Q: What does MACE-MPA-0 (machine-learned potential) give for TaTi$_{2}$SiC$_{4}$ (space group P3m1)?
A: The C$_{44}$ is 50.31 GPa, the Poisson's ratio (Voigt–Reuss–Hill average) is 0.339, the aggregate compressional wave velocity V$_{P}$ is 6.523 km/s, the speed of sound (shear waves, polycrystal) is 3.221 km/s and the Debye characteristic temperature from elastic data is 460.9 K.

Task: estimate the MACE-MPA-0 (machine-learned potential) result for BaCa3Se4 (space group P4/mmm).
Answer: C$_{44}$ 23.74 GPa, Poisson's ratio (Voigt–Reuss–Hill average) 0.231, aggregate compressional wave velocity V$_{P}$ 4.496 km/s, speed of sound (shear waves, polycrystal) 2.659 km/s and Debye characteristic temperature from elastic data 282.9 K

Task: estimate the PET-OMAD-S (machine-learned potential) result for MgZn$_{3}$Se$_{3}$Te (space group P3m1).
Answer: C$_{44}$ 17.23 GPa, Poisson's ratio (Voigt–Reuss–Hill average) 0.326, aggregate compressional wave velocity V$_{P}$ 4.089 km/s, speed of sound (shear waves, polycrystal) 2.077 km/s and Debye characteristic temperature from elastic data 237.9 K

Q: What does MACE-MPA-0 (machine-learned potential) give for CoNbGe$_{2}$ (space group P4/nmm)?
A: The C$_{44}$ is 109.9 GPa, the Poisson's ratio (Voigt–Reuss–Hill average) is 0.285, the aggregate compressional wave velocity V$_{P}$ is 5.878 km/s, the speed of sound (shear waves, polycrystal) is 3.223 km/s and the Debye characteristic temperature from elastic data is 434.0 K.

Task: estimate the PET-OMat-S (machine-learned potential) result for TaMoSi2C4 (space group P3m1).
Answer: C$_{44}$ 47.27 GPa, Poisson's ratio (Voigt–Reuss–Hill average) 0.321, aggregate compressional wave velocity V$_{P}$ 6.848 km/s, speed of sound (shear waves, polycrystal) 3.518 km/s and Debye characteristic temperature from elastic data 512.4 K

Q: What does r2SCAN give for BaZnO$_{2}$ (space group P3$_{1}$21)?
A: The C$_{44}$ is 42.29 GPa, the Poisson's ratio (Voigt–Reuss–Hill average) is 0.327, the aggregate compressional wave velocity V$_{P}$ is 4.941 km/s, the speed of sound (shear waves, polycrystal) is 2.505 km/s and the Debye characteristic temperature from elastic data is 326.4 K.

Q: What does MACE-MPA-0 (machine-learned potential) give for Ta$_{2}$MoCo (space group P4/mmm)?
A: The C$_{44}$ is 49.97 GPa, the Poisson's ratio (Voigt–Reuss–Hill average) is 0.340, the aggregate compressional wave velocity V$_{P}$ is 4.660 km/s, the speed of sound (shear waves, polycrystal) is 2.297 km/s and the Debye characteristic temperature from elastic data is 307.7 K.

Task: estimate the PET-OMat-S (machine-learned potential) result for FeCo$_{3}$Ni$_{4}$ (space group R3m).
Answer: C$_{44}$ 63.47 GPa, Poisson's ratio (Voigt–Reuss–Hill average) 0.303, aggregate compressional wave velocity V$_{P}$ 5.680 km/s, speed of sound (shear waves, polycrystal) 3.020 km/s and Debye characteristic temperature from elastic data 453.1 K

Q: What does MACE-MPA-0 (machine-learned potential) give for Ti$_{6}$MoCu (space group I4/mmm)?
A: The C$_{44}$ is 66.51 GPa, the Poisson's ratio (Voigt–Reuss–Hill average) is 0.332, the aggregate compressional wave velocity V$_{P}$ is 5.793 km/s, the speed of sound (shear waves, polycrystal) is 2.907 km/s and the Debye characteristic temperature from elastic data is 385.8 K.

Q: What does PBEsol give for CsCrSe$_{2}$ (space group R3m)?
A: The C$_{44}$ is 26.44 GPa, the maximum spin magnetic moment on a single atom is 2.997 μB, the Poisson's ratio (Voigt–Reuss–Hill average) is 0.259, the aggregate compressional wave velocity V$_{P}$ is 3.881 km/s, the speed of sound (shear waves, polycrystal) is 2.212 km/s and the Debye characteristic temperature from elastic data is 249.8 K.

Q: What does PET-OMat-S (machine-learned potential) give for Cd$_{4}$ZnS$_{5}$ (space group I-4)?
A: The C$_{44}$ is 29.11 GPa, the Poisson's ratio (Voigt–Reuss–Hill average) is 0.337, the aggregate compressional wave velocity V$_{P}$ is 4.289 km/s, the speed of sound (shear waves, polycrystal) is 2.128 km/s and the Debye characteristic temperature from elastic data is 243.8 K.

Q: What does MACE-MPA-0 (machine-learned potential) give for Mg3Pb4S3Se4 (space group R3m)?
A: The C$_{44}$ is 33.97 GPa and the Poisson's ratio (Voigt–Reuss–Hill average) is 0.301.

Q: What does PET-MAD-S 1.6 (machine-learned potential) give for Tl$_{2}$CdGeS$_{4}$ (space group I-42m)?
A: The C$_{44}$ is 6.85 GPa, the Poisson's ratio (Voigt–Reuss–Hill average) is 0.331, the aggregate compressional wave velocity V$_{P}$ is 2.780 km/s, the speed of sound (shear waves, polycrystal) is 1.399 km/s and the Debye characteristic temperature from elastic data is 159.3 K.

Q: What does PET-OMAD-S (machine-learned potential) give for RbK5As2 (space group P3m1)?
A: The C$_{44}$ is 5.00 GPa, the Poisson's ratio (Voigt–Reuss–Hill average) is 0.292, the aggregate compressional wave velocity V$_{P}$ is 2.948 km/s, the speed of sound (shear waves, polycrystal) is 1.598 km/s and the Debye characteristic temperature from elastic data is 158.9 K.

Q: What does rVV10 give for InGeTe$_{3}$ (space group P-31m)?
A: The C$_{44}$ is 8.18 GPa and the Poisson's ratio (Voigt–Reuss–Hill average) is 0.290.

Task: estimate the SevenNet-l3i5+D3(BJ) (machine-learned potential) result for TaAsO5 (space group P4/n).
Answer: C$_{44}$ 51.30 GPa, Poisson's ratio (Voigt–Reuss–Hill average) 0.173, aggregate compressional wave velocity V$_{P}$ 4.827 km/s, speed of sound (shear waves, polycrystal) 3.036 km/s and Debye characteristic temperature from elastic data 427.5 K

Q: What does PET-OMAD-S (machine-learned potential) give for Ba3As2Bi (space group P-62m)?
A: The C$_{44}$ is 15.85 GPa, the Poisson's ratio (Voigt–Reuss–Hill average) is 0.298, the aggregate compressional wave velocity V$_{P}$ is 2.961 km/s, the speed of sound (shear waves, polycrystal) is 1.588 km/s and the Debye characteristic temperature from elastic data is 157.1 K.

Q: What does SevenNet-0 (machine-learned potential) give for HfSi$_{2}$C$_{3}$ (space group P3m1)?
A: The C$_{44}$ is 27.96 GPa and the Poisson's ratio (Voigt–Reuss–Hill average) is 0.359.

Task: estimate the PET-MAD-S 1.6 (machine-learned potential) result for Zn$_{2}$GaPN$_{4}$ (space group I-4).
Answer: C$_{44}$ 155.7 GPa, Poisson's ratio (Voigt–Reuss–Hill average) 0.261, aggregate compressional wave velocity V$_{P}$ 7.680 km/s, speed of sound (shear waves, polycrystal) 4.371 km/s and Debye characteristic temperature from elastic data 658.6 K

Q: What does PET-OMat-S (machine-learned potential) give for HfPt$_{7}$ (space group I4/mmm)?
A: The C$_{44}$ is 89.27 GPa, the Poisson's ratio (Voigt–Reuss–Hill average) is 0.365, the aggregate compressional wave velocity V$_{P}$ is 3.994 km/s, the speed of sound (shear waves, polycrystal) is 1.842 km/s and the Debye characteristic temperature from elastic data is 245.1 K.

Q: What does r2SCAN give for NaLiMgCoF$_{6}$ (space group R3)?
A: The C$_{44}$ is 41.21 GPa, the maximum spin magnetic moment on a single atom is 2.695 μB, the mixing enthalpy with respect to R3 Li$_{2}$MgCoF$_{6}$ and R3 Na$_{2}$MgCoF$_{6}$ is 14.88 meV per atom, the Poisson's ratio (Voigt–Reuss–Hill average) is 0.299, the aggregate compressional wave velocity V$_{P}$ is 6.151 km/s and the speed of sound (shear waves, polycrystal) is 3.294 km/s.

Task: estimate the MACE-MPA-0+D3(BJ) (machine-learned potential) result for CsTlO$_{2}$ (space group R-3m).
Answer: C$_{44}$ 22.49 GPa, Poisson's ratio (Voigt–Reuss–Hill average) 0.369, aggregate compressional wave velocity V$_{P}$ 3.506 km/s, speed of sound (shear waves, polycrystal) 1.599 km/s and Debye characteristic temperature from elastic data 203.0 K

Task: estimate the MACE-MPA-0 (machine-learned potential) result for Rb3K2LiBi2 (space group R-3m).
Answer: C$_{44}$ 2.96 GPa and Poisson's ratio (Voigt–Reuss–Hill average) 0.320

Task: estimate the MACE-MPA-0 (machine-learned potential) result for Sn$_{3}$AsTe$_{2}$ (space group I4/mmm).
Answer: C$_{44}$ 12.94 GPa and Poisson's ratio (Voigt–Reuss–Hill average) 0.285

Task: estimate the SG4 result for V2WFe (space group Fm-3m).
Answer: C$_{44}$ 99.64 GPa, Poisson's ratio (Voigt–Reuss–Hill average) 0.296, aggregate compressional wave velocity V$_{P}$ 6.130 km/s, speed of sound (shear waves, polycrystal) 3.298 km/s and Debye characteristic temperature from elastic data 468.2 K

Q: What does PET-OMat-S (machine-learned potential) give for BaYCo4P4 (space group P4/mmm)?
A: The C$_{44}$ is 63.22 GPa, the Poisson's ratio (Voigt–Reuss–Hill average) is 0.253, the aggregate compressional wave velocity V$_{P}$ is 5.352 km/s, the speed of sound (shear waves, polycrystal) is 3.076 km/s and the Debye characteristic temperature from elastic data is 404.0 K.

Q: What does PET-OMat-S (machine-learned potential) give for BaSrAu$_{6}$Ga$_{4}$ (space group P6/mmm)?
A: The C$_{44}$ is 18.74 GPa, the Γ-point frequency of the computational cell's topmost phonon branch is 194.9 1/cm, the mixing enthalpy with respect to P6/mmm SrAu$_{3}$Ga$_{2}$ and P6/mmm BaAu$_{3}$Ga$_{2}$ is 2.146 meV per atom, the Poisson's ratio (Voigt–Reuss–Hill average) is 0.369, the aggregate compressional wave velocity V$_{P}$ is 2.972 km/s and the speed of sound (shear waves, polycrystal) is 1.355 km/s.

Q: What does PET-OMAD-S (machine-learned potential) give for Ag$_{2}$CuInSe$_{4}$ (space group I-42m)?
A: The C$_{44}$ is 9.73 GPa and the Poisson's ratio (Voigt–Reuss–Hill average) is 0.376.

Q: What does PET-MAD-S 1.6 (machine-learned potential) give for Ta$_{3}$As (space group I-4)?
A: The C$_{44}$ is 70.80 GPa, the Poisson's ratio (Voigt–Reuss–Hill average) is 0.321, the aggregate compressional wave velocity V$_{P}$ is 4.419 km/s, the speed of sound (shear waves, polycrystal) is 2.268 km/s and the Debye characteristic temperature from elastic data is 293.7 K.

Task: estimate the EAM (force field) result for Ta$_{8}$Mo (space group I4/mmm).
Answer: C$_{44}$ 87.31 GPa, Poisson's ratio (Voigt–Reuss–Hill average) 0.340, aggregate compressional wave velocity V$_{P}$ 4.263 km/s, speed of sound (shear waves, polycrystal) 2.101 km/s and Debye characteristic temperature from elastic data 269.5 K

Task: estimate the SevenNet-0 (machine-learned potential) result for LaYBi (space group I4/mmm).
Answer: C$_{44}$ 16.51 GPa, Poisson's ratio (Voigt–Reuss–Hill average) 0.337, aggregate compressional wave velocity V$_{P}$ 3.190 km/s, speed of sound (shear waves, polycrystal) 1.580 km/s and Debye characteristic temperature from elastic data 167.7 K

Q: What does PBEsol give for Nb$_{5}$WMo$_{4}$ (space group P4/mmm)?
A: The C$_{44}$ is 67.09 GPa, the Poisson's ratio (Voigt–Reuss–Hill average) is 0.336, the aggregate compressional wave velocity V$_{P}$ is 5.788 km/s, the speed of sound (shear waves, polycrystal) is 2.878 km/s and the Debye characteristic temperature from elastic data is 378.9 K.